First-principles data

Zr5RuCu4 (space group P4/mmm) by r²SCAN -> magnetic moment per atom 0.26 μB/atom
orthorhombic Co3Fe13 (space group Amm2) by r²SCAN -> magnetic moment per atom 2.49 μB/atom